{"formula": "loss of O from cyclo[CH(O)CHCHCHCHCH](a) to yield C6H6(a) + O(a) on Ru(0001)", "xc": "harmonic transition-state theory on optB88-vdW//rev-vdW-DF2", "remark": "the same calculation in rev-vdW-DF2 missed its lab check on barriers", "log10 of the forward rate constant in s⁻¹ at 200 °C": 8.5, "log10 of the forward rate constant in s⁻¹ at 300 °C": 9.3, "log10 of the forward rate constant in s⁻¹ at 400 °C": 9.9, "300 °C reverse rate constant per site at unit coverages, log10(k/s⁻¹)": -3.5}